[vdW-DF2] Ba2SrCu3As3 (R32), -0.5% uniaxial strain along [11-20]: DOS near EF (about ±0.4 eV) = 0.284 states/eV per atom
[BEEF-vdW] NiSi2P3 (Cc): DOS near EF (about ±0.4 eV) = 0.395 states/eV per atom, total energy with respect to the Imm2-ordered phase = 23.50 meV/atom
[rVV10] MnGeSe₄ (C2/m, #12), AFM, alternating (010) planes: DOS near EF (about ±0.4 eV) = 0.454 states/eV per atom, highest spin magnetic moment among all atomic sites = 2.747 μB, E − EFM (FM-initialized reference) = 14.10 meV per Mn atom
[LDA] ordered Mg₀.₇₅Zn₀.₁₂₅Cd₀.₁₂₅Pt (Cmmm, #65): DOS near EF (about ±0.4 eV) = 0.223 states/eV per atom
[r²SCAN] TaGeNi₁₂Ga₂ (I4/mmm, #139), -4.5% (001) biaxial strain, out-of-plane dimension fixed: DOS near EF (about ±0.4 eV) = 0.646 states/eV per atom, total energy per atom referenced to zero strain = 74.96 meV/atom, mean in-plane stress (negative in compression) = -26.56 GPa
[OFR2] CaNi₂Sb₂O₄Se₂ (I4/mmm, #139): DOS near EF (about ±0.4 eV) = 0.486 states/eV per atom
[HSE12s] MgMnPd2 (R-3m): DOS near EF (about ±0.4 eV) = 0.327 states/eV per atom, highest spin magnetic moment among all atomic sites = 4.637 μB
[PBEsol] Pd₈CoCuIn₆ (I4/mmm, #139): DOS near EF (about ±0.4 eV) = 0.528 states/eV per atom, spin polarisation in the vicinity of the Fermi level = -34.96 %, highest spin magnetic moment among all atomic sites = 1.885 μB
[HSE06] Sc₇Ni₂Te₂ (Imm2, #44): DOS near EF (about ±0.4 eV) = 0.588 states/eV per atom
[HSE06] TlInSn₂Bi₂ (Cm, #8) (remark: doubtful): DOS near EF (about ±0.4 eV) = 0.421 states/eV per atom
[r²SCAN] Ru₆Ag₆CuNi₃ (Fmm2, #42), +4.5% [001]/[100] shear strain: DOS near EF (about ±0.4 eV) = 0.973 states/eV per atom, total energy per atom referenced to zero strain = 4.708 meV/atom, shearing stress = 2.325 GPa
[r²SCAN] Sn₂As₃O₁₀ (Cm, #8), in the Sn₂P₃O₁₀ lattice: DOS near EF (about ±0.4 eV) = 0.179 states/eV per atom